First-principles data

ordered InP₀.₅Sb₀.₅ (P4̄m2) was studied in DFT-LDA, where its bulk elastic modulus equals 58 GPa.

ordered Cd₀.₅Hg₀.₂₅Zn₀.₂₅S (P3m1) was studied in SevenNet-0 (machine-learned potential), where its bulk elastic modulus equals 54 GPa.

Within rev-vdW-DF2, 2H-WSe2 (P63/mmc) is found to have a bulk elastic modulus of 50 GPa. When it is measured, the bulk modulus is 72 GPa.

Within DFT (PBEsol), GaAlAsSb (P3m1) is found to have a bulk elastic modulus of 61 GPa.

ordered CdSe₀.₂Te₀.₈ (I4̄) was studied in PET-OMat-S+D3(BJ) (machine-learned potential), where its bulk elastic modulus equals 42 GPa.

TaWAl₂N₄ (P3m1) was studied in PET-MAD-S 1.6 (machine-learned potential), where its bulk elastic modulus equals 240 GPa.

Within PET-OMat-S (machine-learned potential), Ga₃NPAs (P3m1) is found to have a bulk elastic modulus of 79 GPa.

wurtzite CdTe (P63mc) was studied in DFT (PBEsol), where its bulk elastic modulus equals 42 GPa. In the lab, CdTe (cubic ZnS type, F-43m) shows a bulk modulus of 42 GPa (mean cation polyhedral modulus, equals crystal's by symmetry).

Within DFT (PBE), ordered AlAs₀.₇₅P₀.₂₅ (P4̄3m) is found to have a bulk elastic modulus of 71 GPa.

Within SevenNet-0 (machine-learned potential), TiNbC₂ (P4/mmm) is found to have a bulk elastic modulus of 280 GPa.

Within MACE-MPA-0 (machine-learned potential), ordered Na₀.₅Li₀.₅Ta₀.₅Nb₀.₅O₃ (R3) is found to have a bulk elastic modulus of 98 GPa.

lithium aluminum selenide (R3m) was studied in PBE+D3(BJ), where its bulk elastic modulus equals 40 GPa.

Within rigid-ion Morse (force field), ordered ZnSn₀.₅Ge₀.₅O₃ (R3) is found to have a bulk elastic modulus of 210 GPa.

Within DFT (PBE), Au (Fm-3m) is found to have a bulk elastic modulus of 146 GPa. Experiment gives it a bulk modulus of 167 GPa.

Within DFT (PBE), BaPdO₂ (P4/mmm) is found to have a bulk elastic modulus of 96 GPa.

In3GaAl2Sb6 (Cm) was studied in SevenNet-l3i5+D3(BJ) (machine-learned potential), where its bulk elastic modulus equals 44 GPa.